DFT results

1. HfCrN2 (space group P4/mmm, tetragonal): PBEsol net magnetic moment μ 0.72 μB/atom
2. NiClI, sheet, -1.2% biaxial strain in its plane: PBEsol (remark: doubtful) net magnetic moment μ 0.63 μB/atom
3. LiCo6Pb4 (space group R-3m, rhombohedral): PBE net magnetic moment μ 0.00 μB/atom
4. MnFePt2 (space group I-4m2), -1.5% uniaxial strain along [001]: RPBE net magnetic moment μ 0.13 μB/atom
5. PdNi (space group C2/m, monoclinic): PBEsol net magnetic moment μ 0.53 μB/atom
6. CrFeAs (space group P-62m): AM05 (remark: not the ground state) net magnetic moment μ 0.68 μB/atom
7. hcp Ni (space group P63/mmc): PBE net magnetic moment μ 0.64 μB/atom; vs experiment: Ni (fcc, Fm-3m): saturation moment per atom 0.6 μB
8. Cs3MoF6 (space group Fm-3m, cubic), pressure: 15 GPa: HSE06@PBE net magnetic moment μ 0.30 μB/atom